Computed values

With rMS-RPBEl, we obtain for Ca3Pt4Si2(010) (C2/m) (8.5 Å slab) a mean density of states in a window of roughly ±0.2 eV centred on EF of 0.490 states/eV per atom.
With DFT-PBEsol, we obtain for PtPd8(001) (I4/mmm) (7.8 Å slab) a mean density of states in a window of roughly ±0.2 eV centred on EF of 2.022 states/eV per atom.
With DFT-r2SCAN, we obtain for the (100) surface of Pt3Ni (I4/mmm) (7.7 Å film) a mean density of states in a window of roughly ±0.2 eV centred on EF of 1.202 states/eV per atom, a spin polarization near EF of -37.50 % and a largest local spin magnetic moment μ_spin of 1.020 Bohr magnetons.
With DFT-PBEsol, we obtain for Ag2F5(110) (C2/c) (9.6 Å slab) a mean density of states in a window of roughly ±0.2 eV centred on EF of 0.290 states/eV per atom.
Calculations on the (110) surface of TiNi2Ga (P4/mmm) (4.3 Å film) with optPBE-vdW yield a mean density of states in a window of roughly ±0.2 eV centred on EF of 0.779 states/eV per atom.
Calculations on ordered Hf0.5Ti0.5As0.5P0.5(11-20) (P-3m1) (9.0 Å slab) with BEEF-vdW yield a mean density of states in a window of roughly ±0.2 eV centred on EF of 0.590 states/eV per atom.
Calculations on RhAgTe4(100) (P2/m) (5.1 Å slab) with MVS yield a mean density of states in a window of roughly ±0.2 eV centred on EF of 0.776 states/eV per atom.
Calculations on AlB2-type ThSi2(10-11) (10.7 Å slab) with r2SCAN+SOC (remark: doubtful) yield a mean density of states in a window of roughly ±0.2 eV centred on EF of 0.613 states/eV per atom.
Calculations on La2PtSi2(010) (C2/m) (6.4 Å slab) with HSE03 yield a mean density of states in a window of roughly ±0.2 eV centred on EF of 0.661 states/eV per atom.
Calculations on LaZrPd2(110) (P4/mmm) (7.1 Å slab) with AM05 (remark: doubtful) yield a mean density of states in a window of roughly ±0.2 eV centred on EF of 0.850 states/eV per atom.
Calculations on Pt2CuGa (I4/mmm) with DFT (LDA) yield a mean density of states in a window of roughly ±0.2 eV centred on EF of 0.248 states/eV per atom and a mean magnitude of the group velocity on the Fermi surface of 9.734 10⁵ m/s.
With DFT-r2SCAN, we obtain for Hf2TiNi(110) (P4/mmm) (4.4 Å slab) a mean density of states in a window of roughly ±0.2 eV centred on EF of 0.947 states/eV per atom.